Computed values

r2SCAN+rVV10 gives the band of the bend of OH bonded to Si (mixed with the motion of the slab's own bonds; the lower in wavenumber of 2 such; one mode per cell) at the reacting site after the step Mo(CO)6 → Mo(CO)5* + CO on α-cristobalite SiO2(101) surface with 4.9 single silanol groups per nm² (simulation cell of 1.6 nm²) (remark: the product may have lower forms; less sure, as it couples to atoms that were held) a weight of the assigned motion in the band of 66 %.
r2SCAN+rVV10 predicts that the band of the rock of CH3 bonded to N (mixed with the Hf-N stretch of N bonded to two C and Hf; skeletal bend at N bonded to two C and two Ru; the 4th highest in wavenumber of 4 such; 2 modes per cell) at the reacting site after the step Hf(NMe2)4 → Hf(NMe2)3* + NMe2* on clean Ru(0001) surface (simulation cell of 1.0 nm²) (remark: the product may have lower forms) has a weight of the assigned motion in the band of 26 %.